Crystal; Functional; Spacing [Å]
Ga(010)/KBr(110) interface; r2SCAN+rVV10; 2.50
TiN(001) on Zr-ended CaZrO3(010) (orthorhombic perovskite structure); r2SCAN+rVV10; 2.11
CoAl(110)/anatase-type TiO2(001) interface; r2SCAN+rVV10; 1.35
Ni(111)/VC(110) interface; r2SCAN+rVV10; 1.60
Cu(111) on In2O3(110) (bixbyite structure); r2SCAN+rVV10; 1.87
Na(110)/Si-terminated La2SiO5(010) interface; r2SCAN+rVV10; 1.70
Zr(0001)/Ta-terminated Ta2N(0001) interface; r2SCAN+rVV10; 2.39
Pt(001)/TaC(110) interface; r2SCAN+rVV10; 1.84
Y(0001)/MgO(001) interface; r2SCAN+rVV10; 2.59
Au(111)/Ta3N5(110) interface; r2SCAN+rVV10; 2.17
Ag(111)/YAlO3(001) interface; r2SCAN+rVV10; 2.21
Mo(110)/ZrSiO4(100) interface; r2SCAN+rVV10; 1.95
Co(0001) on HfO2(−111) (baddeleyite structure); r2SCAN+rVV10; 1.47
Ru(0001) on Si2N2O(010) (sinoite structure); r2SCAN+rVV10; 1.82
Cd(0001)/β-silicon nitride-type Si3N4(10−10) interface; r2SCAN+rVV10; 2.21
Pd(001)/ReO3(110) interface; r2SCAN+rVV10; 1.58